{"compound": "LiN2OYZr", "space_group": "Imm2, No. 44", "method": "r2SCAN+rVV10", "bulk modulus [GPa]": 150}
{"compound": "Ta7Ir6Cu", "space_group": "P4/mmm", "method": "r²SCAN", "bulk modulus [GPa]": 274}
{"compound": "ordered W0.5Mo0.5N2", "space_group": "P-6m2, No. 187", "method": "r²SCAN", "bulk modulus [GPa]": 363}
{"compound": "GaMn4Zn", "space_group": "P3m1, No. 156", "method": "r²SCAN", "bulk modulus [GPa]": 92}
{"compound": "AlCoNiTa", "space_group": "F-43m, No. 216", "method": "r²SCAN", "bulk modulus [GPa]": 202}
{"compound": "Fe4O9Rh2", "space_group": "P-3c1, No. 165", "method": "r²SCAN", "bulk modulus [GPa]": 225}
{"compound": "ZrNb2N2", "space_group": "P63/mmc", "method": "r²SCAN", "bulk modulus [GPa]": 259}
{"compound": "CsCuMoS4", "space_group": "I-4, No. 82", "method": "r²SCAN", "bulk modulus [GPa]": 18}